Task: estimate the HSE result for the ($\mathrm{S_{O}}$ + $\mathrm{W_{Hf}}$) complex in monoclinic hafnia (P2$_1$/c) (in its lowest form at each charge) (remark: its two charges lie on unlike sites or axes; not checked against measurements).
Answer: (+2/+1) thermodynamic transition level above the valence band edge 2.72 eV, ∂(ε(+2/+1) − E$_{VBM}$)/∂P 62 meV/GPa and pressure coefficient of the (+2/+1) transition level relative to the conduction band, as depth below the CBM -62 meV/GPa

Task: estimate the HSE06 + a hydrogenic model with r2SCAN's band mass result for $\mathrm{Al_{i}}$ in cubic ordered Mg$_{0.25}$Zn$_{0.75}$Se (P$\bar{4}$3m) (an ordered alloy) (remark: a lower state may be missing; the guest may have taken a host atom's site; the host's gap may be too narrow; this method missed its lab check).
Answer: (+1/0) thermodynamic transition level above the valence band edge 2.61 eV and donor ionization energy (+1/0) 0.03 eV